- orthorhombic Zn3Cs2S4 (Ccce): HSE net magnetization 0.00 μB/atom